Calculations on interstitial O near the HfO2/GaN(0001) interface (3.5 Å into the amorphous HfO2 from interface 1, the Ga face, (0001), of GaN against HfO2, bonded to 3 Hf + 1 O at charge 0, bonded to 4 Hf at charge -2, Fermi level at the VBM of GaN, against O2 molecules) with HISS (remark: one site in one model; not converged with the cell's size; not checked against measurements) yield a formation energy (q = -1) of 2.56 eV. Calculations on the CHCN adsorbate on the Co/Si-terminated CoSi2(110) facet with r²SCAN+rVV10//rev-vdW-DF2 (remark: the same calculation in rev-vdW-DF2 missed its lab check) yield a formation energy relative to CH4(g), NH3(g) and H2(g) of 3.31 eV. With optB88-vdW//rev-vdW-DF2, we obtain for CH3CHI adsorbed on Mo(110) precovered with 1.7 PhEt per nm² (1.75 nm² cell, PhEt: ethylbenzene) (remark: the same calculation in rev-vdW-DF2 missed its lab check on clean surfaces; an adsorbed state may be short-lived; the search may have missed a lower arrangement of the layer) a formation energy relative to CH4(g), HI(g) and H2(g) of 2.33 eV. With r²SCAN+rVV10//rev-vdW-DF2, we obtain for Zr(CH3O)(MeCp)2 adsorbed on Al-terminated D023-ZrAl3(110) (remark: the same calculation in rev-vdW-DF2 missed its lab check; some starts fell apart, so it may be short-lived) an energy of formation from Zr(s), CH4(g), H2O(g) and H2(g) of 10.29 eV. With rev-vdW-DF2, we obtain for CH2OH adsorbed on Ru(0001) precovered with 1.3 (Cp) per nm² (1.59 nm² cell) (remark: this method missed its lab check on clean surfaces) a formation energy relative to CH4(g), H2O(g) and H2(g) of 0.83 eV. With optB86b-vdW on r²SCAN geometries, we obtain for V_Ni[0] in Ni2Al3 in P-3m1, #164 (remark: not checked against measurements) a formation energy relative to bulk Ni of 1.96 eV. With HISS, we obtain for an interstitial O atom near the interface of a HfO2 layer on Ge(001) (5.9 Å into the amorphous HfO2 from interface 1, the upper (001) face of Ge against HfO2, bonded to 3 Hf + 1 O at charge 0, bonded to 3 Hf at charge -2, Fermi level at the VBM of Ge, against O2 molecules) (remark: one site in one model; not checked against measurements) a formation energy (q = 0) of 0.78 eV and a formation energy (q = -1) of 1.84 eV. With DFT (r2SCAN), we obtain for V_O defect in the interface region of Al2O3 on Si(001) (5.3 Å into the amorphous Al2O3 from interface 2, the lower (001) face of Si against Al2O3, at a site bonded to 3 Al, Fermi level at the VBM of Si, against O2 molecules) (remark: one site in one model; includes a wider rearrangement of the stack; not converged with the cell's size; a lower structure may be missing; not checked against measurements) a formation energy (q = +2) of 5.59 eV.